Cu2VO5 in Pnnm / harmonic phonons (r²SCAN+U, with PBEsol+U's Born charges) / minimum Γ-point optical phonon frequency using r2SCAN with a Hubbard U correction (imaginary modes negative): -96 cm⁻¹ / r2SCAN+U wavenumber of the highest optical mode at Γ excluding the non-analytical term: 929 cm⁻¹ / r2SCAN+U frequency of the lowest cell-doubling zone-boundary phonon (imaginary modes listed as negative): -85 cm⁻¹ / largest imaginary phonon frequency (r2SCAN+U, reported as negative, 0 if none): -96 cm⁻¹ / upper limit of the r²SCAN+U phonon spectrum: 929 cm⁻¹
Ag2Al2Se3S in C2 / HSE06 / calculated band-gap energy: 2.5 eV
ScAl2CON in R-3m / HSE06 / net magnetic moment μ: 0.0 μB/atom
NiTiTeO6 in P-31c / Boltzmann equation in r²SCAN+U (remark: without scattering by spins) / κ_lat anisotropy (most conductive over least conductive direction) at T = 300 K calculated with r2SCAN+U: 1.21 / lowest directional κL at 300 K (r²SCAN+U): 6.69 W m⁻¹ K⁻¹ / average lattice thermal conductivity at 300 K from the Boltzmann transport equation with r2SCAN+U: 7.65 W m⁻¹ K⁻¹
Ti3VC4 in R-3m, spin-orbit: if heavy / linear response in r²SCAN / electron-phonon mass enhancement parameter λ: 0.49
Na3HfNbSi3O12 in Cc, (11-1) surface / r²SCAN / E_surf: 0.9 J/m2
alpha-Bi2O3 (010) surface in P2_1/c / r²SCAN / E_surf: 0.3 J/m2
Pb2Y2O7 in Fd-3m / r²SCAN / density: 7.70 g/cc / decomposition energy ΔEd (compound minus competing phases): -34 meV per atom / cohesive energy (E_coh): 5.36 eV per atom
ilmenite-type CuVO3 (0001) surface in R-3 / r²SCAN / E_surf: 0.5 J/m2
CdBeS2 in Pna2_1 / r²SCAN / calculated minimum direct band gap: 3.04 eV
HfPt5P in P4/mmm / r²SCAN / mean atomic volume: 16 Å³/atom
Rb5Bi2Sb2 in C2/m / r²SCAN+rVV10 / incompressibility: 15 GPa
V7Pt in Im-3m / r²SCAN / density: 8.59 g/cc / decomposition energy ΔEd (compound minus competing phases): 38 meV per atom / cohesive energy (E_coh): 5.04 eV per atom / density of states at the Fermi energy: 0.78 per eV per atom
LuPtAu2 in Pmmn / r²SCAN / net magnetic moment μ: 0.0 μB/atom
Ti2NbSn in P42/mmc / r²SCAN (remark: the magnetic order is undecided) / net magnetic moment μ: 0.4 μB/atom
Ca9Sn3O2 in P-3m1 / r²SCAN / r2SCAN Boltzmann-transport lattice thermal conductivity κl along the best-conducting direction at 300 K: 4.35 W m⁻¹ K⁻¹